Simulation summary

PbBiFeSe4 (space group Imm2) | r2SCAN | maximum local moment m_max 3.50 μB | saturation magnetization 0.00 T | E(lowest non-FM order) − E(FM) -366 meV per magnetic atom
CuMnSe2 (space group Pna21) | r2SCAN | maximum local moment m_max 4.07 μB | saturation magnetization 0.52 T | magnitude of the spin polarisation of the Fermi-level density of states 100 % | E(lowest non-FM order) − E(FM) 65 meV per magnetic atom
Cl5TeW2 (space group #12) | r2SCAN+rVV10 | maximum local moment m_max 1.06 μB | saturation magnetization 0.00 T | E(lowest non-FM order) − E(FM) -101 meV per magnetic atom
F2OU (space group #63) | r2SCAN (remark: the magnetic order is undecided) | maximum local moment m_max 1.62 μB | saturation magnetization 0.47 T | E(lowest non-FM order) − E(FM) 1 meV per magnetic atom